First-principles data

triclinic Ba(OH)I·4H2O (P-1, #2) | r2SCAN+rVV10 shifted to the HSE06 gap | refractive index at 589 nm in a direction 36° from the a axis: 1.68 | refractive index n for 589 nm light polarised normal to (001): 1.68 | refractive index at 589 nm for light polarized at 36° to b: 1.70
Cs2CaPuI6 (Fm-3m) | r2SCAN+rVV10 | electron DOS mass mde: 0.54 m_0 | effective density of states for electrons at T = 300 K: 9.9e+18 cm⁻³ | splitting between the lowest CB and the next like-spin CB: 0.00 eV | opposite-spin CB edge relative to the overall CB minimum: 0.41 eV | effective mass (holes): 35 m_0 | hole density-of-states effective mass: 11 m_0
Ca3Sn13 (Amm2) | r2SCAN | calcium 3d density of states at the Fermi energy per eV per calcium atom: 0.26 | tin 5s density of states at the Fermi energy per eV per tin atom: 0.069 | tin 5p density of states at the Fermi energy per eV per tin atom: 0.34
monoclinic barium nickel fluoride BaNi2F8 (C2, #5) | r2SCAN+U | electron DOS mass mde: 5.4 m_0 | effective density of states for electrons at T = 300 K: 3.2e+20 cm⁻³ | splitting between the lowest CB and the next like-spin CB: 0.23 eV | opposite-spin CB edge relative to the overall CB minimum: 1.45 eV | effective mass (holes): 3.1 m_0 | hole density-of-states effective mass: 2.1 m_0
orthorhombic cesium strontium protactinium oxide CsSr2PaO5 (Immm, #71) | r2SCAN | electron DOS mass mde: 16 m_0 | effective density of states for electrons at T = 300 K: 1.5e+21 cm⁻³ | E_CB2 − E_CB1: 0.30 eV | effective mass (holes): 10 m_0 | hole density-of-states effective mass: 12 m_0 | effective density of states in the valence band at 300 K: 1.1e+21 cm⁻³
monoclinic barium silver telluride BaAg6Te4 (Cm, #8) | r2SCAN+rVV10 | formation energy: -0.38 eV per atom
tetragonal In-Sn-Bi compound In2SnBi (P4/mmm, #123) | r2SCAN+rVV10 | normalized first moment of the occupied Sn 5p projected density of states about EF: -3.02 eV | bismuth 6s occupation number per atom: 1.8 | normalized first moment of the occupied Bi 6s projected density of states about EF: -10.69 eV | bismuth 6p occupation number per atom: 3.0 | normalized first moment of the occupied Bi 6p projected density of states about EF: -2.92 eV
trigonal Sr-Sc-Zn-Ga compound SrScZn2Ga2 (P-3m1, #164) | r2SCAN | bare conduction-electron plasma energy Ep: 3.88 eV | smallest principal value of unscreened ħω_p: 3.14 eV | lowest bulk plasmon energy: 12.74 eV | plasmonic figure of merit −ε′/ε″ at 633 nm: 0.04 | solar absorptivity of the opaque material: 48 % | T_vis of a 10 nm film: 25 %
Na2RaSn (Pmmn) | r2SCAN | mean Na Bader volume: 13.7 Å³ | mean Ra Bader volume: 43.9 Å³ | mean Sn Bader volume: 79.8 Å³
triclinic MnHCl3 (P-1, #2) | r2SCAN+U+rVV10 | mean atomic volume: 20.7 Å³ per atom
La2AuO4 (I4/mmm) | r2SCAN | C_abs/V of a small sphere in water (400–700 nm): 3.0 μm²/μm³ | C_abs/V of a small sphere in water (700–1350 nm): 31 μm²/μm³
Gd(TeO3)Br (Pnma) | r2SCAN shifted to the HSE06 gap | photon energy at which the direct absorption coefficient reaches 1 μm⁻¹: 4.97 eV | computed absorption threshold measured from the band-gap energy: 0.02 eV | photon energy at which the direct absorption coefficient reaches 10 μm⁻¹: 5.02 eV | optical absorption coefficient for vertical transitions at a wavelength of 589 nm: 0.00 per μm | limiting efficiency of a 0.5-micrometre-thick solar cell based on the direct absorption spectrum: 0.0 %